Calculations on bis(ethylcyclopentadienyl)ruthenium adsorbed on a full inhibitor layer of 1-octanethiol (bound by OctSH → C8H17S* + ½ H2; 5.6 per nm²) on clean (100)-oriented TiN surface (1.78 nm² supercell) with r²SCAN+rVV10 (remark: its electronic state is in doubt) yield a nearest-neighbor distance from the molecule's H to inhibitor C of 2.62 angstrom, an elevation of the precursor's Ru above the highest non-hydrogen atom of the undisturbed layer of 4.4 angstrom and an adsorbate net charge from Bader analysis of 0.00 e.